When the (210) surface plane of mercury beryllium telluride HgBeTe2 (Pna2_1) is calculated with r2SCAN+rVV10, the surface energy σ is 0.33 J m-2.
When the (11-20) surface plane of tantalum oxide Ta3O (R-3c) is calculated with r²SCAN, the surface energy σ is 2.18 J m-2.
When the (011) surface of Na2TeO3 (P21/c) is calculated with r²SCAN, the surface energy σ is 0.24 J m-2.
When a B20 cobalt monosilicide(110) slab (no spin) is calculated with GGA-PBEsol, the surface energy σ is 2.36 J m-2.
We ran r²SCAN on the (010) surface plane of Ca6Mg3Al intermetallic (P2_1/m) and found that its surface energy σ is 0.62 J m-2.
When the (013) surface of Fr2Nd2MgCdPo6 (Amm2) is calculated with r²SCAN, the surface energy σ is 0.26 J m-2.
When the (203) surface plane of Co2Be intermetallic (Pnma) is calculated with r²SCAN, the surface energy σ is 2.34 J m-2.
When the (212) surface plane of NiPd2Cu intermetallic (P4/mmm) is calculated with GGA-PBEsol, the surface energy σ is 1.98 J m-2.
When the (001) surface plane of zinc vanadium oxide ZnV3O4 (Pm-3m) is calculated with r²SCAN, the surface energy σ is 1.23 J m-2.
We ran r²SCAN on the (001) surface plane of hafnium iron silicide HfFe2Si2 (Pbcm) and found that its surface energy σ is 1.91 J m-2.
When an A15 triniobium aluminide(210) slab (Pm-3n) is calculated with GGA-PBEsol, the surface energy σ is 2.27 J m-2.
We ran r²SCAN on the (111) surface plane of tantalum nickel boride TaNiB (Cmcm) (no spin) and found that its surface energy σ is 2.83 J m-2.
When the (331) surface plane of radium germanide Ra2Ge (Fm-3m) is calculated with r²SCAN, the surface energy σ is 0.39 J m-2.
When the (103) surface plane of FeRhAl2 intermetallic (P4/mmm) is calculated with r²SCAN, the surface energy σ is 2.01 J m-2.
When the (321) surface plane of calcium manganese iron oxide CaMn4Fe3O12 (Im-3) is calculated with r²SCAN (remark: perhaps lowered by a distortion), the surface energy σ is 1.08 J m-2.
We ran r²SCAN on the (10-11) surface of Fe3GaAl (R-3m) and found that its surface energy σ is 1.80 J m-2.
We ran r2SCAN+rVV10 on the (010) surface plane of mercury tin selenide HgSnSe (Cmme) and found that its surface energy σ is 0.38 J m-2.
We ran r2SCAN+rVV10 on a manganese disulphide(100) slab (Pnnm) and found that its surface energy σ is 0.56 J m-2.
When the (121) surface of Cr2Se2IBr (Imm2) is calculated with r2SCAN+rVV10 (remark: may be polar), the surface energy σ is 0.50 J m-2.
We ran r²SCAN on an aluminum(III) oxide(120) slab (Pna2_1) and found that its surface energy σ is 1.85 J m-2. In experiments on Al2O3 (phase not stated), the mean surface energy is 0.905 J/m² (polycrystal).
We ran r²SCAN on the (10-12) surface of ZrTiMn3Si (P63mc) and found that its surface energy σ is 2.09 J m-2.
When a GaMn2N6YZr2(20-1) slab (Cm) is calculated with r²SCAN (remark: may be polar), the surface energy σ is 1.47 J m-2.
We ran r²SCAN on the (111) surface plane of Ti2VMn intermetallic (Fm-3m) and found that its surface energy σ is 2.10 J m-2.
When the (111) surface of La3GdO (Pm-3m) is calculated with r2SCAN+rVV10, the surface energy σ is 0.99 J m-2.
When the (100) surface plane of strontium vanadium oxide Sr3VO6 (Cmc2_1) is calculated with r²SCAN, the surface energy σ is 0.69 J m-2.
We ran r²SCAN on the (001) surface of Li5Fe4CoAs5 (P4/n) and found that its surface energy σ is 0.38 J m-2.
We ran GGA-PBEsol on the (321) surface of Ta3Ru4Ge (Im-3m) and found that its surface energy σ is 1.86 J m-2.
When the (10-10) surface plane of actinium silver scandium oxide AcAg3Sc2O6 (P6_3/mcm) is calculated with r²SCAN, the surface energy σ is 0.87 J m-2.
When a BNO4(100) slab (Pbcm) is calculated with r2SCAN+rVV10, the surface energy σ is 0.16 J m-2.
When the (110) surface of FeIr3 (Pm-3m) is calculated with r²SCAN, the surface energy σ is 2.66 J m-2.
We ran r²SCAN on the (021) surface plane of tantalum vanadium carbide TaV5C3 (C2/m) and found that its surface energy σ is 3.06 J m-2.
We ran r2SCAN+rVV10 on an Al2C4MgN8(11-20) slab (R-3m) and found that its surface energy σ is 0.52 J m-2.